Calculated properties

[HSE06 on r²SCAN geometries] low-density a-InGaZnO4 model with ρ = 5.24 g·cm⁻³, O atom (bonded to 3 In; 3.98 Å from the defect) at an O vacancy holding two H (charge +2; as one H on metal and a hydroxyl; the missing O was bonded to 2 In and 1 Ga; nearest metals Ga at 1.8 Å, In at 2.3 Å, In at 2.4 Å, Ga at 3.2 Å and In at 3.4 Å) (remark: such values missed their lab check; a learned potential made the glass): NQCC C_Q for ¹⁷O = 5.97 MHz